First-principles data

| Crystal | System | Functional | Remark | Result |
|---|---|---|---|---|
| elementary step CCHCHCC* + * → CHCHC* + C2* on Mo(321) | - | harmonic transition-state theory on r2SCAN+rVV10//rev-vdW-DF2 | the same calculation in rev-vdW-DF2 missed its lab check on barriers | log10 of the forward rate constant in s⁻¹ (200 °C) 1.0; log10 of the forward rate constant in s⁻¹ (300 °C) 3.1; log10 of the forward rate constant in s⁻¹ (400 °C) 4.6; log10 of the backward rate constant in s⁻¹ (300 °C, per site at unit coverages) -0.3 |
| reaction PhEt* → cyclo[C(CHCH3)CHCHCHCHCH]* + H* on Ru(0001) | PhEt: ethylbenzene | harmonic transition-state theory on rev-vdW-DF2 | this method missed its lab check on barriers | log10 of the forward rate constant in s⁻¹ (200 °C) 11.7; log10 of the forward rate constant in s⁻¹ (300 °C) 11.9; log10 of the forward rate constant in s⁻¹ (400 °C) 12.0; log10 of the backward rate constant in s⁻¹ (300 °C, per site at unit coverages) 6.3; log10 of the reaction probability per collision from the gas (300 °C) 0.0 |
| the reaction CH3OH* + F* → CH3O* + HF* on Ir(111) precovered with 11.6 F per nm² | 1.03 nm² cell | harmonic transition-state theory on r2SCAN+rVV10//rev-vdW-DF2 | the same calculation in rev-vdW-DF2 missed its lab check on clean surfaces' barriers; only an estimate, as no saddle converged; may be too fast, as any rise to the separated fragments isn't counted | log10 of the forward rate constant in s⁻¹ (200 °C, per site at unit coverages) 9.0; log10 of the forward rate constant in s⁻¹ (300 °C, per site at unit coverages) 9.8; log10 of the forward rate constant in s⁻¹ (400 °C, per site at unit coverages) 10.3 |
| dissociation of adsorbed RhCl(PF3)2 into adsorbed Rh(PF3)2 and Cl on Rh(111) | - | harmonic transition-state theory on RPBE//rev-vdW-DF2 | it probably has a faster way to split | log10 of the forward rate constant in s⁻¹ (200 °C) 13.0; log10 of the forward rate constant in s⁻¹ (300 °C) 13.1; log10 of the forward rate constant in s⁻¹ (400 °C) 13.1; log10 of the backward rate constant in s⁻¹ (300 °C, per site at unit coverages) 10.4; log10 of the reaction probability per collision from the gas (300 °C) 0.0 |